Calculated properties

Task: estimate the PBEsol result for tetragonal NiIr3 (P4/mmm).
Answer: DOS within ~0.4 eV of E_F 1.149 states/eV per atom

Task: estimate the HSE06 result for a (1 0 0)-oriented surface of tetragonal ScB4 (P4/mbm) (3.5 Å film) (remark: doubtful: it includes the strain energy of another functional's geometry).
Answer: surface formation energy 2.05 J m-2

Task: estimate the HSE06 result for triclinic Na2Te2AsPO10 (P1).
Answer: V/N 14.4 Å3/atom

Task: estimate the r2SCAN result for the (110) surface of Ba2Al (C2/m) (8.8 Å film) (remark: doubtful: a label or description may not fit the structure that was computed).
Answer: surface formation energy 0.31 J m-2

Q: What does r2SCAN+rVV10 give for a two-dimensional crystal of trigonal Ni3RhSe8 (P-3m1) (1 layer)?
A: The computed E_gap is 0.00 eV.

Q: What does PBEsol give for a (10-10)-oriented surface of ZrNiAl-type SnPdLa (13.1 Å film)?
A: The surface formation energy is 1.20 J m-2.

Q: What does DD-r2SCANH give for the neutral point defect V_Se (site 6 of 6) in monoclinic Zn2CdMg3Se6 (Cm) (36-atom cell)?
A: The computed width of the largest electronic gap close to E_F is 3.272 eV and the computed gap between the highest occupied and lowest unoccupied levels is 3.272 eV.

Task: estimate the r2SCAN+rVV10 result for a two-dimensional crystal of monoclinic GaCrSe3 (P2_1/m) (1 layer).
Answer: formation enthalpy -0.69 eV atom⁻¹

Q: What does r2SCAN give for the neutral point defect V_Ge (site 3 of 4) in tetragonal ordered Ge0.7Si0.3 (I-4m2) (50-atom cell)?
A: The average outward displacement of the defect's nearest neighbors is -0.294 angstrom and the max. displacement of host atoms is 0.396 angstrom.

Task: estimate the PBEsol result for the neutral point defect Ca_Au in tetragonal Al2AuPtCa (P4/nmm) (30-atom cell).
Answer: DOS within ~0.4 eV of E_F 0.502 states/eV per atom

Q: What does PBEsol give for the neutral point defect V_Cu in tetragonal Al2CuPt2 (P4/mbm) (30-atom cell, from the pure elements)?
A: The energy of formation is 0.48 eV.

Q: What does HSE12 give for the point defect Bi_Pt in L12 InPt3 (Pm-3m) (16.7% Bi)?
A: The DOS within ~0.4 eV of E_F is 0.269 states/eV per atom.